Computed values

Hf0.5Zr0.5O2:Se in the polar Pca21 orthorhombic phase, 6.25% anion-site substitution, fully relaxed Hf16Zr16O60Se4 supercell, one special quasi-random structure by r²SCAN+rVV10 -> average Born effective charge of Hf 5.24 e, average Born effective charge of Zr 5.35 e, average Born effective charge of O -2.70 e, average Born effective charge of Se -1.84 e